{"compound": "cubic AsTe", "space_group": "Fm-3m, cubic", "method": "r2SCAN+rVV10", "equilibrium crystal shape (ECS) elongation": 1, "equilibrium morphology flatness": 1, "area-weighted mean surface energy from the Wulff construction [J m-2]": 0.417, "energy of formation of a 5 nm nanocrystal [eV per atom]": 0.202, "sphericity (Wulff construction)": 0.96}